DFT results

## Pt4Cu3Sn [I4/mmm], (100) surface, 10.0 Å film
PBEsol results
γ_surf: 1.9 J/m^2

## (101̄0)-oriented Al₄CoRh₂Ir surface [#166], t_film = 3.6 Å
HSE06 results
remark: doubtful: it includes the strain energy of another functional's geometry
γ_surf: 2.2 J/m^2

## (001)-oriented Mn₃Si surface [#59], t_film = 8.5 Å
PBEsol results
remark: doubtful
γ_surf: 2.6 J/m^2

## (112̄0)-oriented MoTa₂Ti₆ surface [#147], t_film = 15.7 Å
rev-vdW-DF2 results
remark: doubtful: it includes the strain energy of another functional's geometry
γ_surf: 2.2 J/m^2